Simulation summary

Task: estimate the HSE06 hybrid DFT result for Li3RhH6 (Pnma).
Answer: calculated least direct gap 3.90 eV and calculated band gap with spin-orbit coupling 3.50 eV